- trigonal CaMgPd₂Si₂ [P-3m1], substitutional platinum impurity at the palladium site (PtPd), 1 of 18 replaced: MACE-MPA-0 (machine-learned potential) substitution energy -0.58 eV
- tetragonal TiTa₂(110) surface [I4/mmm], 9.3 Å thick film: PBEsol+SOC electron work function 4.81 eV
- rhombohedral Ga₄AlPSb₄ [R3m]: r²SCAN ΔH_f -0.25 eV per atom
- tetragonal CoPt₅Cu₄ [P4/mmm]: MACE-MPA-0 (machine-learned potential) polycrystalline shear modulus in the Voigt-Reuss-Hill approximation 72.72 GPa, modulus of elasticity (Hill average) 193.1 GPa, C11 320.8 GPa, C12 90.42 GPa, C13 159.1 GPa, C33 224.9 GPa